- FeCo₂PtB₄ in #6: GGA-PBEsol average distance from the Pt site to its 7 nearest neighbors 2.255 Å